According to HSE06@PBE, α-germanium(II) telluride [R3m, no. 160] (under biaxial strain of +1.6% in the (11-20) plane) has a calculated band gap of 0.5 eV. In the lab, unstrained GeTe (R3m) shows an optical gap of 0.8 eV (crystalline, approximate absorption edge, probably Burstein-shifted above the true gap).
According to rSCAN, Pb₂HfTiO₆ [P4/mmm, no. 123] has a calculated band gap of 2.0 eV.
According to LDA, GaSiGe₂ [P2, no. 3] has a calculated band gap of 0.0 eV.
According to PBEsol, Mg₂YCP [P4mm, no. 99] has a calculated band gap of 0.0 eV.
At the PBEsol level, zinc-blende aluminium arsenide [F-43m, no. 216] shows a calculated band gap of 1.3 eV. As measured, it has a band gap of 2.15 eV (zinc blende, 300 K, indirect).
At the PBE level, Ag₆SbBi [P-6m2, no. 187] shows a calculated band gap of 0.0 eV.
At the SCAN level, GePb₆C [Pm, no. 6] shows a calculated band gap of 0.0 eV.
According to PBE0@PBE, KLiBi₂O₆ [R32, no. 155] (P = 6 GPa) has a calculated band gap of 1.7 eV.
At the PBEsol+SOC level, Li₃Ag₂ [P4/mmm, no. 123] shows a calculated band gap of 0.0 eV.
At the optB88-vdW+U level, Hg₃Zn₃S₅Se [P3m1, no. 156] (under biaxial strain of +1% in the (0001) plane) shows a calculated band gap of 0.0 eV.
At the r2SCAN+D3(BJ) level, B₄N₃Sb [P-6m2, no. 187] shows a calculated band gap of 0.0 eV.
According to LDA, trigermanium tetranitride [P31c, no. 159] has a calculated band gap of 2.3 eV.
According to HSE06, a sheet of ScSbSe2Te has a calculated band gap of 1.6 eV.
According to HSE06, SrCaAsBr [P4/mmm, no. 123] has a calculated band gap of 0.4 eV.
According to rSCAN, MgZnAl₄O₈ [F-43m, no. 216] (under biaxial strain of +2.25% in the (001) plane) has a calculated band gap of 4.8 eV.
According to PBE, Ta₅NbV₂C₈ [P2/m, no. 10] (+1.5% strain along [100], no Poisson relaxation) has a calculated band gap of 0.0 eV.
According to LAK, V2N [R-3m] (on the lattice of Mo2N) has a calculated band gap of 0.0 eV.
At the r2SCANh level, cubic perovskite barium metatitanate shows a calculated band gap of 2.9 eV. When BaTiO3 (Pm-3m) is measured, the band gap is 3.41 eV (thermal gap from high-temperature equilibrium conductivity (above 600 C), conductivity minimum vs PO2).
At the GW (G0W0@PBE) level, KNaLi₂Se₂ [P4mm, no. 99] (under biaxial strain of -2% in the (001) plane) shows a calculated band gap of 3.6 eV.
According to PBE, PbAl₂TiO₆ [I-42m, no. 121] has a calculated band gap of 1.0 eV.
According to rSCAN, Sr₃ZrHfTiO₉ [Amm2, no. 38] has a calculated band gap of 3.1 eV.
According to PBEsol, Ca₃AlN₃ [P4/mmm, no. 123] has a calculated band gap of 0.0 eV.
According to GW (G0W0@PBE), WMoTe₄ [P-6m2, no. 187] (P = 4 GPa) has a calculated band gap of 0.8 eV.
At the GW (G0W0@PBEsol) level, Ga₂AlP₃ [I-4m2, no. 119] (under biaxial strain of -0.8% in the (001) plane) shows a calculated band gap of 2.2 eV.